Q: What does optB88-vdW//r²SCAN+rVV10 give for the reaction [C4H9O3P]H* + MoO2Cl2 → [C4H9O3P]MoO2Cl* + HCl at a full inhibitor layer of butylphosphonic acid (bound by BuPO3H2 → PC4H10O3* + ½ H2; 5.9 per nm²), less one molecule per cell, on bare Mo(110) (1.54 nm² cell) (remark: not checked against measurements; from a constrained structure, not a true saddle; the reference layer relaxed to a lower form)?
A: The transition-state energy (relative to the separated reactants) is 1.15 eV.

Q: What does rev-vdW-DF2 on r²SCAN+rVV10 geometries give for the reaction Si-N + NH3 → Si-NH2 + H-N of one molecule with one Si-N bond in amorphous SiOCN with 11% H (modelled as Si40O40N18C10H14) (at one 1.73 Å bond picked as typical, with the attacked Si bonded to 2 O, 1 N and 1 C, and the leaving N to 3 Si at angles of 116° and 118° to the bond) (remark: barely checked against measurements; the glass is a bond-switching model; probably about 0.2 eV too low, to judge by coupled cluster on molecules; the attacked bond doesn't fully break; a higher saddle may lie on the way)?
A: The transition-state energy (relative to the free gas and the empty glass) is 2.18 eV and the activation barrier (from the molecule's lowest state beside the bond) is 2.82 eV.

Q: What does r²SCAN+rVV10 give for the reaction Si-O + HCl → Si-Cl + H-O of one molecule with one Si-O bond in H-free amorphous silicon oxycarbide with 9 at.% C (Si<sub>42</sub>C<sub>10</sub>O<sub>64</sub> model) (representative scissile bond of 1.66 Å, attacked Si center bearing 3 O and 1 C, departing O 2-fold coordinated by Si with a bond angle of 129°) (remark: barely checked against measurements; the glass is a bond-switching model; probably about 0.2 eV too low, to judge by coupled cluster on molecules)?
A: The transition-state energy (relative to the free gas and the empty glass) is 1.76 eV and the activation barrier (from the molecule's lowest state beside the bond) is 2.19 eV.

Task: estimate the r²SCAN on r²SCAN+rVV10 geometries result for the reaction Si-O + H2S → Si-SH + H-O of one molecule with one Si-O bond in amorphous organosilicate dielectric (SiCOH) averaging 0.67 methyl groups per silicon atom (simulated as Si<sub>27</sub>C<sub>18</sub>O<sub>45</sub>H<sub>54</sub>) (representative scissile bond of 1.63 Å, attacked Si center bearing 3 O and 1 C, departing O 2-fold coordinated by Si with a bond angle of 148°) (remark: barely checked against measurements; the glass is a bond-switching model; probably about 0.2 eV too low, to judge by coupled cluster on molecules).
Answer: transition-state energy (relative to the free gas and the empty glass) 2.29 eV and activation barrier (from the molecule's lowest state beside the bond) 2.02 eV

Task: estimate the ωB97M-V//r²SCAN+rVV10 result for the reaction O-H* + Ru(tmm)(CO)3 → O-Ru(CO)3(tmm·H)* (Ru(tmm)(CO)3 = tricarbonyl(trimethylenemethane)ruthenium) at a full inhibitor layer of aniline (bound by aniline + OH* → C6H6N* + H2O; 2.3 per nm²) on hydroxylated monoclinic ZrO2(-111), with 4.5 bridging OH per nm² (1.33 nm² cell) (remark: not checked against measurements; from a constrained structure, not a true saddle; the true top may be higher).
Answer: transition-state energy (relative to the separated reactants) 1.10 eV, activation barrier (from the adsorbed state) 2.02 eV and shift of the transition-state energy by the inhibitor (inhibited less uninhibited surface, each at its best site) 0.66 eV

Q: What does r²SCAN+rVV10 give for the reaction [C6H13S]* + Ru(EtCp)2 → EtCp* + [C6H13S]Ru(EtCp) (Ru(EtCp)2 = bis(ethylcyclopentadienyl)ruthenium) at a full inhibitor layer of hexanethiol (bound by HexSH → C6H13S* + ½ H2; 5.7 per nm²), less one molecule per cell, on clean Ru(0001) (slab cell with a surface area of 1.57 nm²) (remark: not checked against measurements; an inhibitor lifts off the surface, over an unknown barrier; includes a rearrangement of the surface; the top may be a constrained point on the way into the layer)?
A: The transition-state energy (relative to the separated reactants) is 3.02 eV.

Task: estimate the rev-vdW-DF2//r²SCAN+rVV10 result for the reaction [C4H9S]* + W(CO)6 → [C4H9S]W(CO)5* + CO at a full inhibitor layer of butanethiol (bound by BuSH → C4H9S* + ½ H2; 5.6 per nm²) on pristine TiN(100) (slab cell with a surface area of 1.78 nm²) (remark: not checked against measurements; from a constrained structure, not a true saddle; the reference layer relaxed to a lower form).
Answer: transition-state energy (relative to the separated reactants) 5.18 eV

Q: What does r²SCAN on r²SCAN+rVV10 geometries give for the reaction Si-O + H2 → Si-H + H-O of one molecule with one Si-O bond in amorphous phase of Si<sub>2</sub>N<sub>2</sub>O (representative scissile bond of 1.64 Å, attacked Si center bearing 1 O and 3 N, departing O 2-fold coordinated by Si with a bond angle of 157°) (remark: barely checked against measurements; a learned potential made the glass; probably about 0.2 eV too low, to judge by coupled cluster on molecules)?
A: The transition-state energy (relative to the free gas and the empty glass) is 2.94 eV and the activation barrier (from the molecule's lowest state beside the bond) is 2.76 eV.

Task: estimate the HSE06-D3(BJ)//r²SCAN+rVV10 result for the reaction [C6H6N]* + HfI4 → I* + [C6H6N]HfI3 at a full inhibitor layer of aniline (bound by aniline + OH* → C6H6N* + H2O; 4.2 per nm²) on amorphous HfO2 with 6.7 OH per nm² (1.19 nm² cell) (remark: not checked against measurements; from a constrained structure, not a true saddle; one patch of a glass that a learned potential made).
Answer: transition-state energy (relative to the separated reactants) 0.49 eV and activation barrier (from the adsorbed state) 1.34 eV

Q: What does optB88-vdW//r²SCAN+rVV10 give for the reaction RuO4 → RuO3* + O* at a full inhibitor layer of hexafluoroacetylacetone (enol) (bound by Hhfac → C5HO2F6* + ½ H2; 2.7 per nm²), less one molecule per cell, on clean Cu(111) (slab cell with a surface area of 1.48 nm²) (remark: not checked against measurements; an unconfirmed saddle; the inhibitors move aside, over an unknown barrier)?
A: The transition-state energy (relative to the separated reactants) is -2.16 eV, the activation barrier (from the adsorbed state) is 0.66 eV and the shift of the transition-state energy by the inhibitor (inhibited less uninhibited surface, each at its best site) is -0.26 eV.

Task: estimate the HSE06-D3(BJ)//r²SCAN+rVV10 with a ωB97M-V cluster correction result for the etch step (*N)2SiF2 + HF(g) → (*N)SiF3 + *NH (HF breaking the Si-N back bond; once the site has reacted with 1 HF; the site also has a dative bond to *NH2) on β-Si<sub>3</sub>N<sub>4</sub>(0001) with a mixed termination of 6.0 NH and 6.0 F per nm² (1.50 nm² slab model) (remark: r2SCAN+rVV10 missed its lab check on barriers).
Answer: transition-state energy (relative to the separated reactants) 0.73 eV

Q: What does ωB97M-V//r²SCAN+rVV10 give for the reaction [CHO2]* + Ru(EtCp)2 → EtCp* + [CHO2]Ru(EtCp) (Ru(EtCp)2 = bis(ethylcyclopentadienyl)ruthenium) at a full inhibitor layer of HCOOH (bound by HCOOH + OH* → CHO2* + H2O; 4.1 per nm²) on non-crystalline SiO<sub>2</sub> with 4.1 surface OH groups per square nanometer (slab cell with a surface area of 1.45 nm²) (remark: not checked against measurements; from a constrained structure, not a true saddle; one patch of a glass that a learned potential made; the slab has a lower form)?
A: The transition-state energy (relative to the separated reactants) is 2.74 eV and the activation barrier (from the adsorbed state) is 3.69 eV.

Q: What does optB88-vdW//r²SCAN+rVV10 give for the reaction GeH4 → GeH3* + H* (with the H going to the surface's O) on non-crystalline Al<sub>2</sub>O<sub>3</sub> with 7.2 surface OH groups per square nanometer (slab cell with a surface area of 1.11 nm²) (remark: r2SCAN+rVV10 missed its lab check on barriers; one patch of a glass that a learned potential made; the slab has a lower form)?
A: The transition-state energy (relative to the separated reactants) is 1.11 eV.

Task: estimate the optB88-vdW//r²SCAN+rVV10 result for the reaction Ru(C6H6)(chd) → Ru(chd)* + C6H6* (Ru(C6H6)(chd) = (benzene)(1,3-cyclohexadiene)ruthenium) on clean Co(0001) (slab cell with a surface area of 0.84 nm²) (remark: r2SCAN+rVV10 missed its lab check on barriers; a higher saddle may lie on the way; crowded by its periodic images; the saddle may be that of another motion).
Answer: transition-state energy (relative to the separated reactants) -1.43 eV

Q: What does rev-vdW-DF2//r²SCAN+rVV10 give for the reaction O-[C6H11]* + HfCl4 → O-HfCl3* + [C6H11]Cl at a full inhibitor layer of 3-hexyne (bound by hexyne + H* → C6H11*; 2.8 per nm²), less one molecule per cell, on Cu<sub>2</sub>O(100) model of the Cu native oxide, with 5.6 bridging OH sites per nm² (slab cell with a surface area of 1.43 nm²) (remark: not checked against measurements; a higher saddle may lie on the way; a surface atom is drawn up, over an unknown barrier; an unconfirmed saddle; other bonds change too)?
A: The transition-state energy (relative to the separated reactants) is 2.28 eV and the activation barrier (from the adsorbed state) is 3.23 eV.

Q: What does r²SCAN+rVV10 give for the reaction Si-O + NH3 → Si-NH2 + H-O of one molecule with one Si-O bond in amorphous phase of Si<sub>4</sub>O<sub>5</sub>N<sub>2</sub> (attack at Si bearing 3 O and 1 N, leaving O 2-fold coordinated by Si with a 91° bond angle, one 1.67 Å bond chosen for low TS and product energies) (remark: barely checked against measurements; a learned potential made the glass; probably about 0.2 eV too low, to judge by coupled cluster on molecules; the highest of 2 saddles)?
A: The transition-state energy (relative to the free gas and the empty glass) is 0.31 eV.